{"compound": "amorphous In-Zn oxide (In:Zn = 2:1)", "system": "O atom (bonded to 3 In and 1 Zn; 3.43 Å from the defect) at an O vacancy holding two H (charge 0; as two H on metals; the missing O was bonded to 4 In; nearest metals In at 2.1 Å, In at 2.3 Å, In at 2.4 Å, In at 2.8 Å and Zn at 3.7 Å)", "method": "LAK on r2SCAN geometries", "remark": "such values missed their lab check; a learned potential made the glass", "nuclear quadrupole coupling constant C_Q of ¹⁷O [MHz]": 2.78}
{"compound": "adsorbed CuCl splitting into Cu* and Cl* on the Al-terminated θ-CuAl2 (001) facet precovered with 6.2 C2H5 per nm²", "system": "surface cell area 1.46 nm²", "method": "harmonic transition-state theory on r2SCAN+rVV10//rev-vdW-DF2", "remark": "the same calculation in rev-vdW-DF2 missed its lab check on clean surfaces' barriers; the surface itself rearranges; the layer has a lower arrangement that the search missed", "base-10 logarithm of the forward reaction rate constant in s⁻¹ at 200 °C": 7.0, "base-10 logarithm of the forward reaction rate constant in s⁻¹ at 300 °C": 8.0, "base-10 logarithm of the forward reaction rate constant in s⁻¹ at 400 °C": 8.7}
{"compound": "beta-Si3N4", "space_group": "P6_3/m, no. 176", "system": "Ge(Si)–P(Si), total magnetization (μB): 0 for q = -1, 1 for q = -2, metastable minimum for q = -2", "method": "DFT-HSE06", "remark": "it has rearranged away from the named sites; one charge is never the lowest (negative U)", "(−/2−) thermodynamic transition level above the valence band edge [eV]": 5.43, "(−/2−) thermodynamic transition level below the conduction band edge [eV]": 0.34}
{"compound": "Mo", "space_group": "Im-3m", "system": "Cu-H pair (Cu on Mo's site and interstitial H), 108-site supercell, 1.68 Å apart, sharing 2 host neighbours, H beside 3 Mo", "method": "DFT-r2SCAN", "remark": "not checked against measurements", "binding energy (positive for attraction) [eV]": 0.405}
{"compound": "product complex of the gas-phase protolysis Ir(Me-amd)(CO)2 + CH3OH → Ir(CH3O)(CO)2 + HMe-amd", "system": "singlet; HMe-amd: N,N'-dimethylacetamidine, Me-amd: N,N'-dimethylacetamidinate", "method": "ωB97X-D3(BJ)", "Ir–N separation for the bond that undergoes scission in the reaction [Å]": 2.13, "MBO of the Ir–N bond that breaks in the reaction": 0.43, "H–O separation for the bond that undergoes scission in the reaction [Å]": 1.67, "MBO of the H–O bond that breaks in the reaction": 0.14, "distance between the Ir and O atoms that become bonded in the reaction [Å]": 2.01, "Mayer bond order of the new Ir–O bond made by the reaction": 0.56}
{"compound": "monoclinic HfO2", "space_group": "P2_1/c, no. 14", "system": "Ba(Hf)–Ta(Hf), charge 0, spin 1/2, about C1 symmetry, nucleus: O with 3 Hf at 2.05 to 2.12 Å, 2.67 Å from the atom with the most spin", "method": "DFT-HSE06", "remark": "this charge is never the stable one", "¹⁷O HFC principal value Aii (lowest in magnitude) [MHz]": -1.93, "oxygen-17 hyperfine interaction tensor eigenvalue with the middle absolute value [MHz]": -2.06, "¹⁷O A-tensor eigenvalue of largest magnitude [MHz]": -13.9, "core-polarisation term of the isotropic ¹⁷O HFCC [MHz]": 3.10}
{"compound": "amorphous Ga-Zn oxide (Ga:Zn = 1:2)", "system": "mean spectrum of 8 random O atoms, defect-free, quenched sample 6, 1 eV broadening, energy scale calibrated to ZnO's measured peak", "method": "r2SCAN with half a core hole", "remark": "not checked against measurements; a learned potential made the glass", "σ_abs at the only O K-edge peak [Mb]": 1.16}
{"compound": "gaseous CoF(iPr-amd)", "system": "name: (N,N'-diisopropylacetamidinato)fluorocobalt", "method": "ωB97X-D3(BJ)", "distance between the cobalt and fluorine atoms [Å]": 1.795, "Co–N distance (center to ligand) [Å]": 1.994, "F–Co–N angle [deg]": 145, "bond angle ∠(N–Co–N) [deg]": 67}
{"compound": "reaction Ni(dmap)2* → Ni(CH3N(CH3)CHCH(CH3)O)(dmap)* + H* on Ni/Si-terminated NiSi(111) precovered with 3.9 CH3 per nm²", "system": "1.54 nm² cell, dmap: 1-dimethylamino-2-propoxide", "method": "RPBE//rev-vdW-DF2", "remark": "a bond is so stretched that an adsorbate may be little more than its pieces; the layer rearranges into a higher form than its reference, and a lower one may exist", "activation energy from the adsorbed reactant [eV]": 2.27}
{"compound": "reaction Ti(CH3)2Cp2* → Ti(cyclo[CCHCHCHCH])(CH3)2(Cp)* + H* on Si/Ti-terminated C54-TiSi2(131) (axes a < b < c)", "method": "harmonic transition-state theory on rev-vdW-DF2", "remark": "this method missed its lab check on barriers; an adsorbate's ring lies on the surface, and has nearly left its metal", "log10 of the reverse rate constant in s⁻¹ at 300 °C, per site at unit coverages": 5.1}
{"compound": "monoclinic Ga2O3", "system": "Cl(O)–Mg(Ga), charge +1, spin 1/2, on the O site with 3 Ga at a mean 1.91 Å and the Ga site with 6 O at a mean 2.00 Å, about C1 symmetry, nucleus: O with 3 Ga at 1.85 to 1.93 Å, 2.74 Å from the atom with the most spin", "method": "PBEsol on HSE06 geometries", "isotropic hyperfine interaction with the oxygen-17 nucleus [MHz]": -3.43, "¹⁷O anisotropic HFCC A_aniso (A∥ = A_iso + 2A_aniso) [MHz]": -9.99, "¹⁷O quadrupolar coupling constant CQ [MHz]": 5.91, "net spin within the atom's Voronoi cell [electrons]": 0.061}
{"compound": "cubic Y2O3", "system": "point defect Sc(Y), charge +1, spin 1/2, on the Y site with 6 O at a mean 2.28 Å, about C1 symmetry, nucleus: Y with 6 O at 2.22 to 2.34 Å, 2.34 Å from the atom with the most spin", "method": "r2SCAN on HSE06 geometries", "net spin within the atom's Voronoi cell [electrons]": -0.011}
{"compound": "one excess Rh atom in hydrogenated a-SiN at 20 at.% H", "system": "q = +1, cell-to-cell mean", "method": "DFT-r2SCAN", "remark": "the glass is a bond-switching model; a saddle is unconfirmed", "E_strain(TS) of the amorphous host, migration [eV]": 3.27}
{"compound": "elementary step OCHC(C)CHO* + * → CHC(C)CHO* + O* on Ir(100)", "method": "RPBE//rev-vdW-DF2", "activation energy from the adsorbed reactant [eV]": 1.54}
{"compound": "first intermediate in the aqueous cleavage of the Si-O bond of Si(OH)F2-OSiH3 (a cluster model of SiO2) by acid hydrolysis with H3O⁺", "system": "1 further explicit water, etchant at 1 mol/L, associative path; at this point: adduct", "method": "B3LYP-D4/C-PCM", "Si–O distance to the leaving group [Å]": 1.620}
{"compound": "[WO3(C6H5O)(OH)]²⁻ dissolved in water", "system": "distorted trigonal bipyramidal, singlet, ligand bound by 1 phenolic O; ligand, in any protonation state: phenolate", "method": "B3LYP-D4/C-PCM with no outer waters", "harmonic frequency of the highest-energy normal mode [1/cm]": 3754}
{"compound": "ordered Ga0.5Al0.5Sb", "space_group": "P-4m2, no. 115", "system": "point defect Ni(Al), alloy with ordered site occupancies", "method": "r2SCAN+rVV10 with HSE06 band edges", "remark": "this method missed its lab check on levels", "zero-phonon line for electron capture in charge state 0 [eV]": 0.66}
{"compound": "monoclinic ZrO2", "space_group": "P21/c", "system": "C on O's site, on the O site with 4 Zr neighbours at a mean 2.21 Å, net spin 0 μB at charge 0 and 1 μB at charge -1, in a metastable form at charge 0", "method": "HISS", "remark": "one charge is never the lowest (negative U); this method missed its lab check", "(0/−) thermodynamic transition level above the valence band edge [eV]": 2.96, "(0/−) thermodynamic transition level below the conduction band edge [eV]": 3.17}
{"compound": "gaseous InF2I", "system": "name: difluoroiodoindium", "method": "binary-encounter-Bethe (BEB) theory on Hartree-Fock orbitals with an ωB97M-V threshold", "remark": "this method missed its lab check", "σ_max (total electron-impact ionization) [Å²]": 9.58}
{"compound": "Co", "space_group": "P6_3/mmc, no. 194", "system": "one-dimensional strain normal to (10-10), laterally clamped", "method": "DFT-PBEsol", "remark": "not checked against measurements; approximate; only a few wavevectors were tested", "critical true stress σc (elastic instability occurs first) [GPa]": 31.2, "critical engineering tensile strain εc for the first lattice instability [%]": 12.4}
{"compound": "amorphous InZnO_x (In/Zn = 1/3)", "system": "O atom (bonded to 1 In and 3 Zn; 2.63 Å from the defect) at two interstitial H from a split H2 (charge 0; as one H on metal and a hydroxyl; the metals nearest to either H are Zn at 1.6 Å, Zn at 2.3 Å, Zn at 2.4 Å, Zn at 2.4 Å and Zn at 2.6 Å)", "method": "DFT-r2SCAN", "remark": "such values missed their lab check; a learned potential made the glass; the sign means little, as η is near 1", "nuclear quadrupole coupling constant C_Q of ¹⁷O [MHz]": -1.87, "asymmetry parameter η of the electric field gradient tensor": 0.98}
{"compound": "quartz (SiO2)", "space_group": "P3_221, no. 154", "system": "Zr(Si)–V(Si), ground-state structure at each charge state q", "method": "DFT-HSE06", "remark": "the supercell may bias an open shell's anisotropy; depends on the cell's size; not checked against measurements", "dE_f/dε_∥ ((001) biaxial strain, tension positive, charge state -1, EF = E_VBM) [meV/%]": 3, "rate of change of the formation energy with uniaxial-stress tensile strain along [100], q = -1, Fermi energy at the valence band edge, lowest value over orientations [meV/%]": -63, "formation energy change per unit tensile strain under [100] uniaxial stress, highest value over orientations, q = -1, EF at the valence band maximum [meV/%]": 128}
{"compound": "amorphous InGaO_x (In/Ga = 1/5)", "system": "O atom (bonded to 3 Ga; 2.88 Å from the defect) at an O vacancy holding two H (charge +2; as one H on metal and a hydroxyl; the missing O was bonded to 3 Ga; nearest metals Ga at 1.8 Å, Ga at 2.1 Å, Ga at 2.1 Å, Ga at 3.1 Å and Ga at 3.6 Å)", "method": "DFT-r2SCAN", "remark": "not checked against measurements; a learned potential made the glass; without the cell's charged background, about 0.2 eV higher per unit of positive charge; with the core hole its sign may differ", "O 1s binding energy shift without final-state effects, relative to the O average in the defect-free film [eV]": 0.55, "O 1s binding energy shift without final-state effects, relative to the same atom in the absence of the defect [eV]": 0.02}
{"compound": "reaction Al(CH3CH(CH2)CH3)2(iPr-amd)* → Al(CH3CH(CH2)CH3)(iPr-amd)* + CH3CH(CH2)CH3* on Al-terminated NiAl(100)", "system": "iPr-amd: N,N'-diisopropylacetamidinate", "method": "harmonic transition-state theory on r2SCAN+rVV10//rev-vdW-DF2", "remark": "the same calculation in rev-vdW-DF2 missed its lab check on barriers", "base-10 logarithm of the forward reaction rate constant in s⁻¹ at 200 °C": 6.5, "base-10 logarithm of the forward reaction rate constant in s⁻¹ at 300 °C": 7.7, "base-10 logarithm of the forward reaction rate constant in s⁻¹ at 400 °C": 8.4, "log10 of the reverse rate constant in s⁻¹ at 300 °C, per site at unit coverages": -5.6, "log10 of the reactive sticking coefficient at 300 °C": 0.0}
{"compound": "short-circuited TaN(111)/Hf0.5Zr0.5O2(001)/TaN(111) capacitor with a polar Pca2_1 film and Ta-terminated electrodes", "system": "8 cation planes thick, ordered alloy, rock-salt TaN strained to fit the film, abrupt single-domain model, polarization counted from cubic fluorite, with 1/2 O removed and 1/2 F added for each outermost cation at its top interface, polarized away from the top interface", "method": "PBEsol on r2SCAN+rVV10 geometries", "remark": "the same calculation in HSE06 missed its lab check", "electron SBH at the interface on the tail side of the polarization vector [eV]": 0.99, "electron Schottky barrier height with polarization pointing toward the interface [eV]": 1.50, "φBp at the interface where P points from the electrode into the film [eV]": 3.07, "Schottky barrier for holes ΦBp (P toward the contact) [eV]": 2.56}
{"compound": "reaction TiCl4* → TiCl3* + Cl* on Al-terminated γ-TiAl(110) precovered with 3.7 CH3CH(CH2)CH3 per nm²", "system": "surface cell area 1.37 nm²", "method": "r2SCAN+rVV10//rev-vdW-DF2", "remark": "the same calculation in rev-vdW-DF2 missed its lab check on clean surfaces' barriers; the barrier may be too high, as the path starts above the reactants' lowest state; the surface itself rearranges; the layer rearranges into a higher form than its reference, and a lower one may exist; may include a further rebuilding of the surface; any barrier to entering the layer is left out; the slab's lower magnetic state isn't used", "TS energy vs. gas-phase reactant [eV]": -0.34}
{"compound": "rutile TiO2", "system": "point defect Ir(Ti), charge +3, spin 1, about D2h symmetry, nucleus: O with 1 Ir at 1.89 Å and 2 Ti at 2.10 Å, 1.89 Å from the atom with the most spin, mean of 2 alike", "method": "DFT-HSE06", "remark": "the ground state is unsure", "p-orbital spin population in the atom's PAW sphere [electrons]": -0.130}
{"compound": "reaction Rh(acac)3* → Rh(CH3C(O)CHC(CH2)O)(acac)2* + H* on Rh(211) precovered with 5.6 O per nm²", "system": "1.78 nm² cell, acac: acetylacetonate", "method": "harmonic transition-state theory on r2SCAN+rVV10//rev-vdW-DF2", "remark": "the same calculation in rev-vdW-DF2 missed its lab check on clean surfaces' barriers; the slab's lower magnetic state isn't used; may be too fast, as any rise to the separated fragments isn't counted", "base-10 logarithm of the forward reaction rate constant in s⁻¹ at 200 °C": 8.6, "base-10 logarithm of the forward reaction rate constant in s⁻¹ at 300 °C": 9.2, "base-10 logarithm of the forward reaction rate constant in s⁻¹ at 400 °C": 9.7}
{"compound": "α-quartz GeO2", "space_group": "P3121", "system": "Ti migration by the interstitial mechanism, path: the lowest for long-range travel, charge +2", "method": "DFT-PBEsol", "remark": "not checked against measurements", "barrier height for migration [eV]": 2.12, "activation volume for migration (positive when the barrier increases with pressure) [Å³]": -16.9, "strain derivative of the migration barrier for biaxial strain in the (001) plane (tensile positive) [meV/%]": 77, "min. dE_m/dε over orientations (uniaxial stress ∥ [100], tensile ε > 0) [meV/%]": 13, "largest (most positive) strain coefficient of the migration energy among orientations, under uniaxial tension along [100] [meV/%]": 34}
{"compound": "amorphous InGaO_x (In/Ga = 1/2)", "system": "O atom (bonded to 2 In and 1 Ga at 1.83 to 2.18 Å), pristine, quenched model 7", "method": "HSE06 on r2SCAN geometries", "remark": "such values missed their lab check; a learned potential made the glass", "nuclear quadrupole coupling constant C_Q of ¹⁷O [MHz]": 5.77}
{"compound": "GaP", "system": "Cd(Ga)–Zn(Ga), charge -1, spin 1/2, about Cs symmetry, nucleus: P with 4 Ga at 2.35 to 2.37 Å, 3.73 Å from the atom with the most spin, mean of 2 alike", "method": "DD-PBE0 on HSE06 geometries", "remark": "the isotropic part lacks core polarization", "isotropic ³¹P hyperfine coupling constant [MHz]": 9.84, "axial hyperfine parameter b of phosphorus-31 (with A∥ = a + 2b) [MHz]": 11.1}
{"compound": "reaction Ni(CO)* → Ni* + CO* on Ni-terminated δ-Ni2Si(100) (axes b < a < c) precovered with 15.3 Si per nm²", "system": "surface cell area 1.05 nm²", "method": "harmonic transition-state theory on r2SCAN+rVV10//rev-vdW-DF2", "remark": "the same calculation in rev-vdW-DF2 missed its lab check on clean surfaces' barriers; the barrier may be far too high, as the path may not begin at the reactant's lowest pose", "base-10 logarithm of the forward reaction rate constant in s⁻¹ at 200 °C": 2.4, "base-10 logarithm of the forward reaction rate constant in s⁻¹ at 300 °C": 4.2, "base-10 logarithm of the forward reaction rate constant in s⁻¹ at 400 °C": 5.4}